DFT results

We ran PET-OMat-S (machine-learned potential) on AlW₅N₆ (P3m1) and found that its G_Hill is 84.48 GPa, its VRH-averaged elastic modulus E is 230.0 GPa, its elastic stiffness c11 is 371.5 GPa, its elastic stiffness c12 is 220.5 GPa, its elastic stiffness c13 is 188.3 GPa and its elastic stiffness c33 is 586.4 GPa.